First-principles data

NbNi2Si2 (I4/mmm) | HSE06 hybrid DFT | compression modulus 212 GPa
BaO (F$\bar{4}$3m) | DFT-LDA | static dielectric constant κ 9.2; vs lab value: BaO (rocksalt, Fm-3m): static permittivity = 34
HfTiN2O (I4mm) | HSE06 hybrid DFT | calculated VBM–CBM gap 2.14 eV
Au$_{6}$Nb$_{2}$Ta (R$\bar{3}$m) | DFT-LDA | formation enthalpy -0.19 eV per atom